Simulation summary

Compound	Space group	Method	Drude plasma energy [eV]	Fermi velocity vF (rms) [×10⁶ m/s]	ħω_ln [meV]	Root-mean-square phonon energy ħω_2 weighted by electron–phonon coupling [meV]	λ⟨ω²⟩ [meV²]	Median phonon energy weighted by α²F(ω)/ω [meV]
PrCu4Al8	I4/mmm	r2SCAN	4.5	0.71	22	27	180	22